DFT results

With r²SCAN+U shifted to the HSE06 gap, we obtain for MgNi2O4 (#8) a refractive index (589 nm, 8° from c) of 2.92, a refractive index along the b axis at 589 nm of 3.02 and a 589 nm index of refraction with vibration direction approximately normal to (100) of 3.42.
With HSE06, we obtain for Rb5InPb8 (#166) a calculated electronic band gap of 0.38 eV.
Calculations on K2NpF8 (#139) with r²SCAN+U yield a Np local moment of 0.96 μB.
Calculations on Pb2Pt3O8 (#12) with r²SCAN+rVV10 yield an effective mass of electrons of 1.20 m_0.
With r²SCAN+rVV10, we obtain for P (Pm) a hole DOS mass mdh of 1.5 m_0, an effective density of states at the valence band edge at 300 K of 4.7e+19 cm^-3 and an energy separation ΔE to the next valence band of 0.75 eV.
With r²SCAN+U, we obtain for Rb2NpBr4Cl2 (#12) a Br NQCC (absolute value) of 77.6 MHz, a highest ν_NQR(Br) of 39.6 MHz, a zz component of the Cl electric-field-gradient tensor in its principal axis system of 5.00 ×10²¹ V/m², an EFG asymmetry (Cl) of 0.54, a Cl NQCC (absolute value) of 9.87 MHz and a highest ν_NQR(Cl) of 5.17 MHz.
Calculations on Sc2NiPt2Zn (#72) with r2SCAN yield a zz component of the Sc electric-field-gradient tensor in its principal axis system of 0.92 ×10²¹ V/m², an EFG asymmetry (Sc) of 0.08, a Sc NQCC (absolute value) of 4.87 MHz, a highest ν_NQR(Sc) of 1.04 MHz, a zz component of the Ni electric-field-gradient tensor in its principal axis system of -0.90 ×10²¹ V/m² and an EFG asymmetry (Ni) of 0.72.
With r²SCAN+rVV10, we obtain for ZnAu2(CN)8·8H2O (P-1) a conduction-band effective mass at 9° to the b direction of 1.4 m_0 and an electron effective mass at 18° from the normal to the bc plane of 4.2 m_0.
Calculations on Zr2Pd9Ge (#123) with r2SCAN yield a zz component of the Zr electric-field-gradient tensor in its principal axis system of 0.39 ×10²¹ V/m², an EFG asymmetry (Zr) of 0.00, a Zr NQCC (absolute value) of 1.67 MHz, a highest ν_NQR(Zr) of 0.501 MHz, a zz component of the Ge electric-field-gradient tensor in its principal axis system of 0.57 ×10²¹ V/m² and an EFG asymmetry (Ge) of 0.00.
With HSE06, we obtain for K2Tl2ZnF6 (C2/m) a calculated Eg (direct) of 4.95 eV, a calculated fundamental gap including spin–orbit effects of 4.35 eV and a calculated direct gap Eg,dir with spin-orbit coupling included of 4.71 eV.
Calculations on FePd (#51) with r2SCAN yield a ρλ along the worst axis of 12.0 ×10⁻¹⁶ Ω m² and a current spin polarisation P of 56 %.
Calculations on LaCu2Ag (#63) with r2SCAN yield an imaginary dielectric function ε2 (interband only) at 3 eV of 9.1 and an imaginary dielectric function ε2 (interband only) at 5 eV of 5.4.